v2-sregTM predicts that In(Sn) in Sc3Ir2NiSn3 [P-62m, No. 189] (11.1% In doping) has a density of states within about 0.4 eV of the Fermi level of 0.389 states/eV per atom.